Formula; Symmetry; Case; Functional; Remark; Result
HfO8SiZr2; I-4, no. 82; -; HSE06@PBE; -; "theoretical largest gap near EF 6.202 eV; theoretical energy separation between the highest filled and lowest empty states 6.202 eV"
CoRu; P4/mmm, no. 123; Cu_Ru defect, 1 out of 16; PBEsol; -; ΔE_sub 0.14 eV
Ba2FeNbO6; P4/mmm; N substituting for O (next to 2 Nb), 16.7% N; HSE06; -; "net spin magnetic moment per cell 4.513 μ_B; maximum local spin moment 3.914 μ_B"
SSeTa; P63mc, no. 186; nanosheet, 2 layers thick; PBE+D3(BJ); doubtful; E_vac − EF 5.72 eV
Al2Si2Sr; P-3m1, no. 164; (10-11) facet, 6.5 Å thick film; SevenNet-l3i5 (machine-learned potential); -; specific surface energy 0.63 J/m2
FeP2Sc3Y3; Amm2, no. 38; -; r2SCAN; -; density of electronic states g(E) within roughly 0.4 eV on either side of the Fermi level 0.924 states/eV per atom
In2GaTe2Se; P3m1; Si substituting for Ga, 1 in 4; PBEsol; -; density of electronic states g(E) within roughly 0.4 eV on either side of the Fermi level 0.417 states/eV per atom
CuAgInSn; P3m1; (11-20) surface, 4.3 Å film; PBEsol; -; E_vac − EF 4.31 eV